## Ca2 La2 Mg1 O12 Ti3 (P1, triclinic)
hybrid DFT (HSE06) results
electronic permittivity: 4.65
refractive index: 2.16
birefringence: 0.032
reflectance below the gap: 0.134
electronic polarisability: 30.8 Å³ per formula unit

## Ca3Y2Si3O12 (Ia-3d), at 300 K
DFT (r2SCAN) results
frequency below which heat is carried (50%): 59 cm-1
frequency below which heat is carried (90%): 215 cm-1